Calculated properties

According to PBEsol on HSE06 geometries, the Sn–vacancy complex (Sn_Ga–V_Ga) in gallium arsenide (charge 0, spin 1, about Cs symmetry, nucleus: As with 4 Ga at 2.45 to 2.48 Å, 6.84 Å from the atom with the most spin, mean of 2 alike) (remark: probably depends on the cell's size; the isotropic part lacks core polarization; in a test radical the isotropic part was over 25% off the all-electron value) has an isotropic ⁷⁵As hyperfine coupling a of 5.62 MHz and an axial ⁷⁵As hyperfine coupling b (A∥ = a + 2b) of 7.54 MHz.